DD-PBE0 on HSE06 geometries gives W on the Al site (W_Al) in wurtzite AlN (charge -1, spin 2, about Cs symmetry, nucleus: Al with 4 N at 1.85 to 1.91 Å, 3.07 Å from the atom with the most spin) (remark: sensitive to the k-mesh; the sign means little, as η is near 1) an aluminum-27 nuclear quadrupole coupling eQV_zz/h of -2.08 MHz.
r2SCAN on HSE06 geometries gives an Ir interstitial (Ir_i) in sapphire (Al2O3) (charge -2, spin 1/2, about C1 symmetry, nucleus: Al with 4 O at 1.76 to 1.90 Å and 1 Ir at 2.25 Å, 2.25 Å from the atom with the most spin) (remark: a lower, rearranged state exists) an aluminum-27 nuclear quadrupole coupling eQV_zz/h of 7.86 MHz and a spin-up minus spin-down electron count in the atom's Voronoi cell of 0.002 electrons.